Computed values

- LaIn2Sn2 [Cmcm]: r²SCAN main component Vzz of the EFG tensor at La 4.23 ×10²¹ V/m², EFG asymmetry (La) 0.08, La quadrupolar coupling magnitude 21.1 MHz, frequency of the uppermost La NQR line 4.52 MHz
- Sr2AgZn3 [Imm2]: r²SCAN interband ε2 at 3 eV 3.1, interband ε2 at 5 eV 3.4
- BaTaO3 [Pm-3m]: r²SCAN DOS at EF 0.23 per eV per atom
- RbAgCO3 [Ibca]: r2SCAN shifted to the HSE06 gap photon energy hν at the 1 per micron onset of direct absorption 4.80 eV, theoretical absorption onset relative to the band gap 0.92 eV, photon energy hν at the 10 per micron onset of direct absorption 4.97 eV, optical absorption coefficient for vertical transitions at a wavelength of 589 nm 0.00 per μm, ideal solar cell efficiency for a 0.5 μm thick absorber with direct absorption only 0.0 %